LaCoAl5 [P4/mmm], at 3 GPa by r2SCAN -> density of states within about 0.2 eV of the Fermi energy 0.250 states/eV per atom
HfTa3CN3 [#156] by HISS+SOC -> density of states within about 0.2 eV of the Fermi energy 0.285 states/eV per atom
V2Nb2CN3 [P4mm] by HSE06 -> density of states within about 0.2 eV of the Fermi energy 0.534 states/eV per atom
ZrIr2Ni [#123] by r2SCAN -> density of states within about 0.2 eV of the Fermi energy 0.736 states/eV per atom, ⟨vF⟩ 4.076 10⁵ m/s, Drude plasma energy ħω_p averaged over directions 5.350 eV, basal-plane Drude plasma energy ħω_p 5.679 eV, c-axis unscreened plasma energy 4.621 eV, direction-averaged resistivity scaling figure of merit (ρ0λ) 9.282 10⁻¹⁶ Ω m²
LaCu [#194], on the lattice of LaIr by r2SCAN -> density of states within about 0.2 eV of the Fermi energy 1.264 states/eV per atom, Drude plasma energy ħω_p averaged over directions 4.291 eV, basal-plane Drude plasma energy ħω_p 4.479 eV, c-axis unscreened plasma energy 3.888 eV, direction-averaged resistivity scaling figure of merit (ρ0λ) 11.35 10⁻¹⁶ Ω m², product of resistivity and electron mean free path in the ab plane 10.26 10⁻¹⁶ Ω m²
L12 Pt3Ni [#221], +4.5% shear strain between [110] and [001] by r2SCAN+SOC -> density of states within about 0.2 eV of the Fermi energy 1.102 states/eV per atom, maximum local spin moment 0.996 μB, magnitude of the largest atomic orbital magnetic moment 0.054 μB
Hf3TiP4 [P3m1], at 2.5 GPa by r2SCAN+SOC -> density of states within about 0.2 eV of the Fermi energy 0.275 states/eV per atom
CaLaNiCu [#38] by r2SCAN+rVV10 -> density of states within about 0.2 eV of the Fermi energy 0.724 states/eV per atom, ⟨vF⟩ 3.563 10⁵ m/s